First-principles data

Q: What does MS-PBEl give for SrSe3 in No. 7?
A: The E_f is -1.03 eV per atom.

Q: What does DFT-r2SCAN give for Zn2AuZr in No. 123?
A: The E_f is -0.32 eV per atom.

Task: estimate the DFT-PBEsol result for Bi2SnSr2 in No. 36.
Answer: E_f -0.66 eV per atom

Task: estimate the WC result for InBaGe in No. 62 (remark: doubtful: it includes the strain energy of another functional's geometry).
Answer: E_f -0.60 eV per atom

Task: estimate the DFT-r2SCAN result for HgK2Br3Cl in No. 8.
Answer: E_f -1.50 eV per atom

Q: What does PBEsol+SOC give for SnNa2As2 in No. 164?
A: The E_f is -0.13 eV per atom.

Q: What does DFT-r2SCAN give for full-Heusler AuBa2Sb?
A: The E_f is -1.12 eV per atom.

Task: estimate the r2SCAN+D3(BJ) result for Sr2ZnO3 in Immm.
Answer: E_f -2.40 eV per atom